Calculated properties

Q: What does r2SCAN give for an excess carbon atom in a-TiSi (in one cell, at the highest saddle of the easiest endless path, with nearby atoms Si 1.87, Si 1.93, Ti 2.01, Ti 2.05, Ti 2.39 Å away) (remark: a learned potential made the glass; no mode is imaginary here, as the unstable one also moves the host)?
A: The lowest of the three local vibrational mode (LVM) frequencies of C in the frozen host is 90 cm-1, the vibrational wavenumber of C in the frozen host (intermediate of three modes) is 653 cm-1 and the highest of the three C vibrational frequencies with host atoms fixed is 723 cm-1.

Task: estimate the rev-vdW-DF2 result for the activated complex for carbon diffusion into the (10-10) face of ruthenium (1.4 C atoms/nm², between its most stable site on the surface and that up to 2.15 Å deep).
Answer: lower frequency of the two C modes orthogonal to the reaction coordinate in a rigid host 517 cm-1 and upper transverse-mode frequency of carbon in the rigid-lattice approximation 646 cm-1

Q: What does rev-vdW-DF2 give for subsurface interstitial C under the Al-terminated θ-CuAl2(001) surface (1.4 C atoms/nm², most stable site up to 2.15 Å deep)?
A: The smallest of the three carbon vibration frequencies in the rigid-lattice approximation is 442 cm-1, the C local vibrational mode (LVM) frequency, middle of three, host frozen is 492 cm-1 and the highest of the three vibrational frequencies of C (host atoms fixed) is 605 cm-1.

Q: What does rev-vdW-DF2 give for the transition state for C penetration into the Si-terminated TaSi2(10-12) surface (1.0 C atoms/nm², between its most stable site on the surface and that up to 2.15 Å deep)?
A: The lower frequency of the two C modes orthogonal to the reaction coordinate in a rigid host is 389 cm-1 and the upper transverse-mode frequency of carbon in the rigid-lattice approximation is 974 cm-1.

Q: What does r2SCAN give for an excess carbon atom in a-Ti42Si8N50 (in one cell, at the highest saddle of the easiest endless path, with nearby atoms N 1.33, Ti 2.09, Ti 2.15, Ti 2.22 Å away) (remark: a learned potential made the glass; no mode is imaginary here, as the unstable one also moves the host)?
A: The lowest of the three local vibrational mode (LVM) frequencies of C in the frozen host is 295 cm-1, the vibrational wavenumber of C in the frozen host (intermediate of three modes) is 532 cm-1 and the highest of the three C vibrational frequencies with host atoms fixed is 964 cm-1.

Q: What does r2SCAN give for an excess carbon atom in a-Ta2N (in one cell, at the most stable site, with nearby atoms Ta 2.12, Ta 2.16, Ta 2.18, Ta 2.20, Ta 2.27, Ta 2.42 Å away) (remark: a learned potential made the glass)?
A: The lowest of the three local vibrational mode (LVM) frequencies of C in the frozen host is 474 cm-1, the vibrational wavenumber of C in the frozen host (intermediate of three modes) is 650 cm-1 and the highest of the three C vibrational frequencies with host atoms fixed is 692 cm-1.

Task: estimate the r2SCAN result for an excess carbon atom in a-WSi2 (in one cell, at the most stable site, with nearby atoms Si 1.87, Si 1.93, Si 1.98, Si 1.99, Si 1.99 Å away) (remark: a learned potential made the glass).
Answer: lowest of the three local vibrational mode (LVM) frequencies of C in the frozen host 538 cm-1, vibrational wavenumber of C in the frozen host (intermediate of three modes) 566 cm-1 and highest of the three C vibrational frequencies with host atoms fixed 745 cm-1